First-principles data

When the reaction NH3(g) → N(surface) + 3/2 H2(g) on bare Mo(100) following nitrogen adsorption, 15.2 × 10¹⁴ cm⁻² N added (surface area of 0.79 nm² per cell) is calculated with RPBE//r2SCAN+rVV10 (remark: r2SCAN+rVV10 missed its lab check; a rebuilt layer, which a real surface needn't reach; r2SCAN+rVV10's magnetism here may be an artefact), the ΔEr averaged over coverage from 0 to this value is -0.16 eV. We ran r2SCAN+rVV10//rev-vdW-DF2 on NO adsorbed on Si-terminated ZrSi2(021) (axes c < a < b) (remark: the same calculation in rev-vdW-DF2 missed its lab check; the surface itself rearranges) and found that its chemisorption or physisorption energy (negative if bound) is -2.88 eV and its ΔE_form with NH3, H2O and H2 gases as the energy reference is 1.58 eV. We ran harmonic transition-state theory on RPBE//rev-vdW-DF2 on dissociation of adsorbed CH3CH into CH3C* and H* on Si-terminated NiSi2(111) and found that its decadic logarithm of the forward rate coefficient in s⁻¹ at 200 °C is -2.1, its decadic logarithm of the forward rate coefficient in s⁻¹ at 300 °C is 0.6, its decadic logarithm of the forward rate coefficient in s⁻¹ at 400 °C is 2.5 and its log10 of the reverse rate constant in s⁻¹ at 300 °C, per site at unit coverages is 4.2. When the reaction O-H* + Ru(tmm)(CO)3 → O-Ru(CO)3(tmm·H)* (Ru(tmm)(CO)3 = tricarbonyl(trimethylenemethane)ruthenium) at a full inhibitor layer of 1,2,4-triazole (bound by triazole + OH* → C2H2N3* + H2O; 3.4 per nm²) on amorphous SiO2 surface with an OH density of 4.1 nm⁻² (lateral cell area 1.45 nm², under 10 Pa of gas) is calculated with transition-state theory on HSE06-D3(BJ)//r2SCAN+rVV10 (remark: not checked against measurements; an unconfirmed saddle; one patch of a glass that a learned potential made; the product can fall back, so it assumes a further step that takes 1 s; the slab has a lower form; with estimated vibrations), the log10 of the net rate per site in s⁻¹ at 150 °C, ignoring competing reactions is -37.0, the log10 of the net rate per site in s⁻¹ at 250 °C, ignoring competing reactions is -32.7 and the log10 of the net rate per site in s⁻¹ at 350 °C, ignoring competing reactions is -29.7. When MoCl5 adsorbed on a full inhibitor layer of benzotriazole (bound by benzotriazole → C6H5N3*; 2.0 per nm²), less one molecule per cell, on bare W(110) (1.48 nm² cell) is calculated with r2SCAN+rVV10 (remark: not checked against measurements), the adsorption energy for molecular (undissociated) adsorption, negative if favorable is -6.76 eV. We ran RPBE on rescaled rev-vdW-DF2 geometries on one Rh atom filling a single Mo vacancy 3.1 Å beneath the Si-terminated (112) facet of tetragonal-phase MoSi2 (remark: the same calculation in rev-vdW-DF2 missed its lab check on pure metals) and found that its Rh_Mo defect formation energy with chemical potentials from solid Rh and solid Mo is 0.17 eV and its energy of segregation from the corresponding site 5.0 Å deep to this site (negative if favorable) is -0.28 eV. We ran ωB97M-V//ωB97X-D3(BJ) on an intermediate of the gas-phase ligand exchange TaCl5 + AlI3 → TaCl4I + AlClI2 (singlet, with both the old and the new bonds) (remark: not checked against measurements) and found that its relative enthalpy ΔH at 298 K (isolated reactants taken as zero) is -86.3 kJ mol⁻¹. We ran HSE06+rVV10 on r2SCAN+rVV10 geometries on one Na atom on defect-free freestanding single-layer GaSe (remark: the same calculation in r2SCAN+rVV10 missed its lab check; may not be converged) and found that its adsorption energy at the most stable site, relative to the isolated atom (positive = bound) is 0.61 eV and its saddle-point energy for passing through, measured from the free-atom limit is 0.90 eV. We ran ωB97M-V without VV10//ωB97X-D3(BJ) on gaseous SiMe2(OH) (name: hydroxodimethylsilicon) (remark: not checked against measurements) and found that its mean static electronic polarizability volume α′ is 9.41 Å³. When an isolated Xe⁰–W⁰ atom pair (energies in the center-of-mass system, classical scattering by the repulsive branch of the lowest state identified) is calculated with scalar-relativistic MP2 (remark: not checked against measurements; less sure, as one determinant describes the pair poorly), the momentum-transfer cross section at 100 eV is 5.94 Å², the momentum-transfer cross section at 300 eV is 3.80 Å² and the momentum-transfer cross section at 1000 eV is 2.16 Å². When a Fe-on-Al substitution in corundum (Al2O3) (isotropic average, defect density 1e20 cm-3, +2 charge state, 3 unpaired spins, electron-phonon scattering not included) is calculated with r2SCAN + T-matrix and Boltzmann transport (remark: this method missed its lab check on dopants that give free carriers; the defect's scattering is probably a little low; leaves out scattering by the defect's spin or reorientation), the κL (300 K, defect IFC perturbation only) is 35.6 W/(m·K). We ran DD-r2SCAN on Y on a lattice site in Si (most stable geometry for each charge state) and found that its lowest principal elastic dipole moment at charge -1 and EF = Ev (positive sign: defect expands the lattice) is 4.6 eV, its elastic dipole P_mid (intermediate eigenvalue, positive for outward expansion of the crystal), charge -1, EF = VBM is 6.7 eV and its maximum eigenvalue of the elastic dipole tensor Pij for q = -1 and EF = E_VBM (positive = expansive) is 6.7 eV. When a N-on-O substitution neighboring an O monovacancy in monoclinic Ga2O3 (most stable geometry for each charge state) is calculated with HSE06 (remark: its two charges lie on unlike sites or axes; not checked against measurements), the thermodynamic transition level ε(+1/-1) relative to the valence band maximum at a hydrostatic volumetric strain of -1.5% is 3.159 eV, the thermodynamic transition level ε(+1/-1) relative to the valence band maximum at a hydrostatic volumetric strain of +1.5% is 3.264 eV, the Fermi level above EV at which the stable charge state changes between +1 and -1, with -2% biaxial strain in the (001) plane is 3.135 eV, the Fermi level above EV at which the stable charge state changes between +1 and -1, with +2% biaxial strain in the (001) plane is 3.215 eV, the CTL (+1/-1) referenced to the valence band edge at -1% strain, uniaxial loading along [100] is 3.245 eV and the CTL (+1/-1) referenced to the valence band edge at +1% strain, uniaxial loading along [100] is 3.176 eV. When an In atom (bonded to 4 O; 3.32 Å from the defect) at interstitial H (charge -1; as a hydroxyl; nearest metals In at 2.5 Å, Zn at 2.6 Å, In at 2.8 Å, Zn at 2.8 Å and Zn at 2.8 Å) in a-InGaZnO4 at a low density of 4.75 g/cm³ is calculated with r²SCAN (remark: not checked against measurements; a learned potential made the glass; metals trap two of the electrons, and in HSE06 such forms are almost never as stable as charge +1; includes a lasting rearrangement of the glass; without the cell's charged background, about 0.2 eV higher per unit of positive charge; with the core hole its sign may differ), the In 1s binding energy shift in the initial-state approximation, relative to the In mean in the pristine film is 0.42 eV and the defect-induced initial-state shift in the In 1s binding energy of the same atom is -0.02 eV. When F at an interstitial site in amorphous In-Ga-Zn oxide (In:Ga:Zn = 1:3:2 at. ratio) (site where it relaxes to a fluoride ion in the -1 charge state, F coordinated to In (2.24 Å) and Ga (2.26 Å), Fermi level at the CBM, relative to ½F2) is calculated with HSE06 (remark: a learned potential made the glass; not checked against measurements; one site in one model), the E_form, charge state -1 is -3.45 eV. We ran transition-state theory on rev-vdW-DF2//r2SCAN+rVV10 on MoOF4 adsorbed on Cu2O(100) with 5.6 bridging OH per nm² (a model of copper's native oxide) (1.43 nm² cell, gas at 10 Pa) (remark: not checked against measurements; an electron probably moves on adsorption) and found that its lg θeq for molecular adsorption at 250 °C, with no reactions considered is -1.3.